Q: What does r2SCAN+U give for Na3Li5Fe4O12 (P1) (remark: the magnetic order is undecided)?
A: The maximum local magnetic moment is 3.28 μB, the saturation magnetic polarisation J_s is 0.00 T and the magnetic energy difference ΔE = E_other − E_FM (lowest-energy other order) is -17 meV per magnetic atom.

Q: What does DFT (r2SCAN) give for nordenskiöldine (CaSn(BO3)2)?
A: The ρ is 4.17 g/cm³, the E_hull (compound itself excluded from the hull) is -16 meV/atom and the energy of cohesion is 6.11 eV atom⁻¹.
When it is measured, the density is 4.2 g/cm³ (nordenskiöldine).

Task: estimate the DFT (PBE) result for FePCl8 (F-43m).
Answer: E_f -0.7 eV atom⁻¹

Task: estimate the DFT (r2SCAN) result for Tl4BaSBr4 (I4/mmm).
Answer: ρ 5.98 g/cm³ and energy of cohesion 3.12 eV atom⁻¹

Task: estimate the r2SCAN+rVV10 result for RbCoO2 (P4/nmm).
Answer: ρ 4.87 g/cm³, E_hull (compound itself excluded from the hull) 31 meV/atom and energy of cohesion 4.33 eV atom⁻¹
In experiments on RbCoO2 (orthorhombic, Pbca), the density is 4.46 g/cm³ (powder, directly measured, not X-ray density).

Q: What does DFT (r2SCAN) give for TeO3 (P6322) (no spin)?
A: The E_f is -0.9 eV atom⁻¹.
Measurements on TeO3 (R-3c) find a formation enthalpy of -348 kJ/mol, or -0.902 eV/atom (298 K).

Task: estimate the DFT (r2SCAN) result for gunningite (ZnSO4·H2O).
Answer: calculated smallest valence-to-conduction band separation at the same k-point 5.25 eV

Q: What does DFT (r2SCAN) give for ScAl2Cr3S8 (R-3m)?
A: The E_f is -1.3 eV atom⁻¹.

Q: What does DFT (PBE) give for Na4SiS4 (P-421c)?
A: The compression modulus is 18 GPa.

Task: estimate the DFT (PBE) result for YbAuSn (P-62m).
Answer: magnetic moment per atom 0.0 μ_B/atom

Task: estimate the r2SCAN+U result for Ba2MnFeO6 (R-3m).
Answer: ρ 6.16 g/cm³ and E_hull (compound itself excluded from the hull) 0 meV/atom

Q: What does DFT (r2SCAN) give for Li3TlSnSe4 (P2)?
A: The ρ is 4.22 g/cm³, the E_hull (compound itself excluded from the hull) is 46 meV/atom and the energy of cohesion is 3.16 eV atom⁻¹.